Compound; Symmetry; Method; Result
Zn₄AuRh₃; Pmmm; DFT-r2SCAN; "G-modulus 73.2 GPa; elastic modulus (E) 193 GPa; Poisson's ratio 0.32; volumetric mass density 11.6 g cm⁻³; B 181 GPa; A^U 0.74"
K2Eu2BiSb; P4mm; DFT-HSE06; theoretical bandgap energy 1.4 eV
Pd₁₄MnV; P4/mmm; DFT-r2SCAN; "d_NN(V–Pd) 2.71 Å; NN Pd–Pd separation 2.72 Å; d_NN(Mn–Pd) 2.73 Å"
CrCsTe₂O₈; P3̄; DFT-r2SCAN; formation energy per atom -1.4 eV/atom